Simulation summary

PBEsol run on brookite titanium dioxide in Pbca, No. 61 finished: ΔH_f = -3.16 eV/atom; vs measured: formation enthalpy = -941.8 kJ/mol (brookite, 298 K)
PET-MAD-S 1.6 (machine-learned potential) run on HfSi5N8 in Pm, No. 6 finished: ΔH_f = -1.26 eV/atom
PBEsol run on CaZrPd6B in P4mm finished: ΔH_f = -0.67 eV/atom
AM05 run on ZrHfSi4 in P2/c (remark: doubtful: it includes the strain energy of another functional's geometry) finished: ΔH_f = -0.68 eV/atom
LDA run on titanium monosilicide in P63/mmc, No. 194 finished: ΔH_f = -0.42 eV/atom; vs measured: TiSi (orthorhombic, Pnma): formation enthalpy = -39.2 kcal/mol
PET-OMAD-S (machine-learned potential) run on HfZr2NbSi4 in Pmmm finished: ΔH_f = -0.55 eV/atom
PBE+D3(BJ) run on Ti2ZrS6 in P-3m1, No. 164 finished: ΔH_f = -1.46 eV/atom
MACE-MPA-0 (machine-learned potential) run on Ni6BSi2 in P-62m, No. 189 finished: ΔH_f = -0.49 eV/atom
PBEsol run on TaMoN2 in P-6m2, No. 187 finished: ΔH_f = -0.91 eV/atom
MACE-MPA-0 (machine-learned potential) run on KYSn2O6 in P4/mmm finished: ΔH_f = -2.17 eV/atom
MS2 run on Ta3NbC4 in Cmmm, No. 65 finished: ΔH_f = -0.55 eV/atom
LDA run on AuBe in Pm-3m, No. 221 finished: ΔH_f = -0.19 eV/atom
PBE run on SrCaTi2O6 in I-42m (remark: doubtful: it includes the strain energy of another functional's geometry) finished: ΔH_f = -3.10 eV/atom
PET-OMAD-S (machine-learned potential) run on Ta2SiC in P4/mmm, No. 123 finished: ΔH_f = 0.03 eV/atom
PBE+U run on RbMnAlF6 in Imma, No. 74 finished: ΔH_f = -3.45 eV/atom
r2SCAN run on Ge11Si in P3m1, No. 156 finished: ΔH_f = 0.00 eV/atom